Compound; Theory; Remark; log10 k_b (s⁻¹ per site, unit coverages) at 300 °C
the reaction SiI3CH3* → CH3* + SiI3* on Mo(110); harmonic transition-state theory on rev-vdW-DF2; "this method missed its lab check on barriers; it probably has a faster way to split; only an estimate, as no saddle converged; a reactant or product has no intact minimum"; -3.9
Ru(10-15): Si2* → 2 Si*; harmonic transition-state theory on optB88-vdW//rev-vdW-DF2; the same calculation in rev-vdW-DF2 missed its lab check on barriers; 5.0